Computed values

We ran LAK on r²SCAN geometries on a Zn atom (bonded to 4 O at 1.94 to 2.02 Å) (the lower in coupling of 2 such) in amorphous In-Ga-Zn oxide (In:Ga:Zn = 1:3:6) (defect-free, quenched sample 3) (remark: such values missed their lab check; a learned potential made the glass) and found that its ⁶⁷Zn NQCC (C_Q) is -17.7 MHz.
We ran r²SCAN-D4//ωB97X-D3(BJ) on the gas-phase oxidative addition CuCl + H2 → CuH2Cl (remark: the same calculation in ωB97M-V missed its lab check on transition metals' reaction enthalpies; a species has a lower, rearranged form; a species is a high-lying triplet, not what would really form) and found that its heat of reaction ΔH at 298 K is 180.1 kJ/mol.
We ran rev-vdW-DF2 with HSE06 band edges on Si on Zn's site in ZnTe (F-43m) (with the pure elements as reservoirs) (remark: not checked against measurements) and found that its formation energy (E_F = E_g/2) is 2.36 eV and its favoured charge state with the Fermi energy at the middle of the band gap is 0.00 e.
We ran r2SCAN on a threefold-coordinated Si with two C and one N neighbours and an unpaired dangling bond, near the nitrided SiO2/4H-SiC(11-20) interface (0.6 Å into the 4H-SiC from interface 1, total charge 0, reaction: Si-H + HF → Si-F + H2) (remark: one path at one site in one model; not checked against measurements) and found that its initial-state energy relative to the isolated neutral passivated site and gas-phase HF is 0.06 eV, its E_TS − [E(neutral passivated site) + E(HF, gas)] is 1.27 eV and its reaction energy from isolated reactants to isolated products is -1.44 eV.
When the elementary step *Al(N(CH₃)₃) → *Al + *N(CH₃)₃ over Mo(110) is calculated with harmonic transition-state theory on RPBE//rev-vdW-DF2, the log10 of the forward rate constant in s⁻¹ at 200 °C is 2.5, the log10 of the forward rate constant in s⁻¹ at 300 °C is 4.4, the log10 of the forward rate constant in s⁻¹ at 400 °C is 5.7 and the 300 °C reverse rate constant per site at unit coverages, log10(k/s⁻¹) is 10.8.
When an O atom (bonded to 3 Zn; to 4 Zn without the defect; 3.41 Å from the defect) at an O vacancy (charge +2; the missing O was bonded to 1 Ga and 3 Zn; nearest metals Ga at 2.1 Å, Zn at 2.2 Å, Zn at 2.4 Å, Zn at 3.1 Å and Zn at 3.1 Å) in amorphous oxide of Ga and Zn in the atomic ratio 1:2 is calculated with r2SCAN (remark: not checked against measurements; a learned potential made the glass; without the cell's charged background, about 0.2 eV higher per unit of positive charge; with the core hole its sign may differ), the O 1s binding energy shift without final-state effects, relative to the O average in the defect-free film is -0.49 eV and the change in the atom's initial-state O 1s binding energy on introducing the defect is -0.14 eV.
We ran LAK on r²SCAN geometries on an O atom (bonded to 3 In and 1 Zn; 2.47 Å from the defect) at an O vacancy holding one H (charge -1; as H on metal; the missing O was bonded to 3 In and 1 Zn; nearest metals In at 1.7 Å, In at 2.0 Å, In at 2.3 Å, In at 3.5 Å and In at 3.9 Å) in amorphous indium gallium zinc oxide with an atomic ratio of In:Ga:Zn = 10:1:1 (remark: such values missed their lab check; a learned potential made the glass; it may ionize in a larger cell; metals trap two of the electrons, and in HSE06 such forms are almost never as stable as charge +1) and found that its oxygen-17 quadrupolar coupling C_Q is 2.80 MHz.
When the aqueous species Co(C₂HO₄)(H₂O)₅⁺ (octahedral, quartet, ligand bound by 1 carboxyl O, protonated at carboxyl O; ligand, in any protonation state: oxalate) is calculated with ωB97M-V/SMD//B3LYP-D4 with no outer waters, the Co–ligand Wiberg bond order (carboxyl O donor) is 0.18, the WBI_min(Co–OH2) is 0.15 and the max. WBI(Co–OH2) is 0.17.
We ran PBEsol on C randomly substituted for Si in CoSi (No. 198) (defect-to-lattice-site ratio 3.1:100, corresponding to 6% of the silicon positions) and found that its density of states at the Fermi level is 0.21 states/(eV atom).
When the reaction EtOH → OEt* + H* (by O-H scission; EtOH = ethanol) on OH-covered wurtzite CoO(0001) (5.7 bridging OH/nm²) as a model for the native oxide on Co (in-plane cell area 1.40 nm²) is calculated with r²SCAN+rVV10 (remark: not checked against measurements), the ΔE_rxn (separated reactants → adsorbed products) is -1.32 eV.
We ran LC-ωPBE-D3(BJ)/SMD//B3LYP-D4 on the aqueous Ge–Si oxidation reaction between H₂O₂ and the GeH(GeH₃)₂–SiH₃ molecular cluster model of SiGe (3 additional explicit water molecules, 1 M etchant, stepwise oxidation) (remark: this method missed its lab check) and found that its Gibbs energy change ΔG for forming the prereaction complex from the separated reactants at 25 °C is 26.9 kJ/mol, its Gibbs free energy of the first transition state (Si-O bond formation and 2 H transfers) relative to the separated reactants at 25 °C is 108.5 kJ/mol, its relative Gibbs energy of the intermediate (bond unbroken, 25 °C, separated reactants = 0) is 102.5 kJ/mol, its Gibbs energy of the second transition state relative to the separated reactants (Ge-O forms, Ge-Si breaks, O-O breaks and 2 H transfers, 25 °C) is 151.1 kJ/mol and its ΔG_PC relative to isolated reactants (T = 25 °C) is -387.0 kJ/mol.
We ran r²SCAN+rVV10 on a gain peak (mostly the scissor of NH2 bonded to Al and N) in the infrared difference spectrum (after less before, reacting groups only, field normal to the surface, 20 cm-1 line width) of the step N2H4(g) → N2H3* + H* (at two bonded surface atoms (bare Al and bare N)) on clean AlN(10-10) (1.2 nm² cell) (remark: not checked against measurements; the product may have lower forms) and found that its IR intensity gain per cell, expressed as a single line of equal peak height is 12 km/mol.
When the reactant complex of the gas-phase reaction Mo(MeCp)(CO)(NO) + Si(NH2)4 → MoH(NHSi(NH2)3)(MeCp)(CO)(NO) (singlet; second reactant: a molecular model of an amino group; surface modeled: silicon nitride) is calculated with ωB97M-V//ωB97X-D3(BJ) (remark: not checked against measurements), the ΔH_298 with respect to the isolated reactants is -156.8 kJ/mol.
We ran HSE06 on vanadium (V, which isn't a vacancy) on Ga's site in InGaZnO4 (P2/m) (with its cations ordered, net spin 0 μB at charge +2 and 1 μB at charge +1) and found that its mass-weighted displacement ΔQ between charge states +2 and +1 is 2.52 amu^½ Å and its max. atomic displacement, +2/+1 is 0.14 Å.
When NO on clean Pt(111) (0.94 intact molecules per nm²) is calculated with vdW-DF2, the d_min(N_ads-Pt_surf) is 2.14 Å.
When CH₂NC(CH₃)NC* + O* → CHNC(CH₃)NC* + OH* on Ru(0001) is calculated with RPBE//rev-vdW-DF2 (remark: not checked against measurements), the reaction energy with each species adsorbed separately is 0.42 eV.
We ran HSE06 on the Rhᵢ defect in Si-I (charge 0, spin 1/2, about C2v symmetry, nucleus: Si with 4 Si at 2.34 to 2.39 Å and 1 Rh at 2.50 Å, 2.5 Å from the atom with the most spin, mean of 2 alike) (remark: sensitive to the k-mesh) and found that its integrated spin magnetization in the atom's Voronoi volume is 0.049 electrons, its s-orbital spin population in the atom's PAW sphere is 0.002 electrons, its site-projected net spin of p character (PAW sphere) is 0.024 electrons and its d-orbital spin population in the atom's PAW sphere is -0.001 electrons.
We ran B2GP-PLYP-D3(BJ)//ωB97X-D3(BJ) on the gas-phase dissociation SnCl3(NHtBu) → SnCl2(NHtBu) + Cl (remark: not checked against measurements) and found that its bond dissociation energy (BDE) at 0 K is 3.51 eV.
We ran PBEsol on r²SCAN geometries on substitutional Hf on the Ta site at the maximum of the generalized stacking fault energy (GSFE) curve for 1/2[11̄1] slip on the (110) plane in Ta (No. 229) (remark: not checked against measurements) and found that its segregation energy at the site closest to the fault plane (negative = bound) is -0.217 eV.
We ran HSE06 on an N vacancy near the interface of SiO2 on Si3N4 (0.7 Å into the amorphous Si3N4 from interface 1, at a site bonded to 3 Si) (remark: one site in one model; the defect moves or rebonds away from this site; this method missed its lab check; includes rebonding) and found that its mass-weighted displacement ΔQ between charge states +1 and -1 is 18.1 amu^½ Å.
We ran PBE0-D3(BJ) on gaseous MoOBr3 and found that its Mo-L bond length (L bound through O) is 1.641 Å, its Mo-L bond length (L bound through Br) is 2.392 Å, its IAO atomic charge at the Mo centre is 1.23 e and its net Bader charge on the Mo center is 1.99 e.
When the N_O defect in c-In₂O₃ (charge -1, atom: In with 1 N at 2.14 Å and 5 O at 2.16 to 2.30 Å, 2.1 Å from the defect) is calculated with PBEsol ΔSCF on r²SCAN geometries (remark: such values missed their lab check, which had only other elements), the In 3d binding energy shift with respect to the corresponding site in the pristine bulk is -0.66 eV and the In 3d XPS chemical shift vs. the mean of all indium sites in the defect-free crystal is -0.65 eV.
When Sn on Si's site in 3C-SiC (F-43m) (neutral) is calculated with HSE06 (partly with r²SCAN force constants) + T-matrix and Boltzmann transport (remark: the same calculation in r2SCAN missed its lab check; may not be converged in the phonon mesh; rough, as it's largely extrapolated to long waves; from a small supercell, whose images affect the defect strongly), the lattice thermal conductivity at 300 K for a defect concentration of 1 × 10²¹ cm⁻³ is 72.5 W/(m·K).
We ran HSE06 ΔSCF on r²SCAN+rVV10 geometries on a surface Hf atom (bonded to 6 O; 0.8 Å below the adsorbate-free surface's top heavy atom) beside intact adsorbed pyridine on bare m-HfO₂(001) surface (at a coverage of 0.95/nm²) (remark: its lab check passed, but had no case like this; the surface is metastable, as it has a lower form; a bond of the surface opens; less sure for a transition metal in a compound) and found that its Hf 4f7/2 relative binding energy (substrate line set to zero) is -0.21 eV.
We ran harmonic transition-state theory on RPBE//rev-vdW-DF2 on the reaction CH3CH2C(O)CHCHCHCH* + O* → CH3CHC(O)CHCHCHCH* + OH* on Ir(111) (remark: the barrier may be too low, as DFT didn't follow the whole path) and found that its log10(k_f/s⁻¹) at 200 °C, per site at unit coverages is 2.9, its log10(k_f/s⁻¹) at 300 °C, per site at unit coverages is 4.6, its log10(k_f/s⁻¹) at 400 °C, per site at unit coverages is 5.8 and its 300 °C reverse rate constant per site at unit coverages, log10(k/s⁻¹) is 7.0.
We ran rev-vdW-DF2 on r²SCAN+rVV10 geometries on Co adatom on a free-standing 1T-ZrS₂ monolayer with a nearest-neighbour S divacancy across the layer, one vacancy in the top and one in the bottom face (remark: not checked against measurements; the empty opening is metastable) and found that its barrier to cross the sheet from its landing position is 1.61 eV.
We ran ωB97M-V//ωB97X-D3(BJ) on the formation of SiH₂N(CH₃)₂ and CH₄ from SiH₃N(CH₃)₂ and CH₃ via gas-phase abstraction and found that its heat of reaction ΔH at 298 K is -63.9 kJ/mol, its molar Gibbs energy change on reaction at 100 °C and a pressure of 1 bar is -60.7 kJ/mol, its molar Gibbs energy change on reaction at 200 °C and a pressure of 1 bar is -59.7 kJ/mol, its molar Gibbs energy change on reaction at 300 °C and a pressure of 1 bar is -58.5 kJ/mol and its molar Gibbs energy change on reaction at 400 °C and a pressure of 1 bar is -57.2 kJ/mol.
When a Zn atom (neighbours O at 1.89, 1.97 and 2.02 Å; nearest metal Ga at 2.78 Å; 1.72 Å from the defect) at an O vacancy (charge +1; the missing O was bonded to 1 Ga and 2 Zn; nearest metals Zn at 1.7 Å, Ga at 1.9 Å, Zn at 2.1 Å, Ga at 3.1 Å and Ga at 3.4 Å) in amorphous oxide of Ga and Zn in the atomic ratio 1:1 is calculated with r2SCAN (remark: a learned potential made the glass; this form is never the stable one in HSE06), the s-orbital spin population in the atom's PAW sphere is 0.033 electrons, the spin-up minus spin-down p occupancy of the atom's PAW sphere is 0.051 electrons and the d-orbital spin population in the atom's PAW sphere is 0.018 electrons.
We ran r²SCAN+rVV10 on the reaction Si-C + H2O → Si-OH + H-C of one molecule with one Si-C bond in amorphous Si₄₂C₁₀O₆₄ cell representing H-free SiOC with 9 at.% C (at one 1.87 Å bond picked as typical, with the attacked Si bonded to 2 O and 2 C, and the leaving C to 4 Si at angles of 101°, 105° and 127° to the bond, at the transition state) (remark: the glass is a bond-switching model) and found that its magnitude of the imaginary frequency with all other glass atoms fixed is 879 cm⁻¹, its Si···C separation of the attacked centre and the leaving atom is 2.25 Å, its distance between the attacked Si and the O of the molecule is 1.80 Å, its distance between the attacking molecule's oxygen and the transferring hydrogen is 1.27 Å and its internuclear distance r from the migrating H to the leaving-group C is 1.30 Å.
When a Zn atom (with a share of the trapped electrons; neighbours O at 1.90, 1.94 and 1.99 Å; nearest metal In at 2.66 Å; 2.36 Å from the defect) at interstitial H (charge -1; as a hydroxyl; nearest metals Zn at 2.4 Å, Zn at 2.4 Å, In at 2.5 Å, In at 2.6 Å and Zn at 3.4 Å) in amorphous oxide of In and Zn in the atomic ratio 1:3 is calculated with r2SCAN (remark: such values missed their lab check; a learned potential made the glass; it may ionize in a larger cell; metals trap two of the electrons, and in HSE06 such forms are almost never as stable as charge +1), the ⁶⁷Zn NQCC (C_Q) is 34.5 MHz and the quadrupolar asymmetry parameter η_Q is 0.17.
When the Re_Ga defect in hexagonal GaN (spin state with total moment 1 μB for defect charge +1 and 0 μB for defect charge 0) is calculated with r2SCAN (remark: one charge would lose its carrier to a band; such values missed their lab check), the emission FWHM at 0 K for hole capture in charge state 0 is 0.35 eV.
When adsorbed HfHNCl on Hf/N-terminated HfN(100) is calculated with r²SCAN+rVV10//rev-vdW-DF2 (remark: the same calculation in rev-vdW-DF2 missed its lab check), the formation energy taking Hf(s), HCl(g), NH₃(g) and H₂(g) as the reference states is -4.00 eV.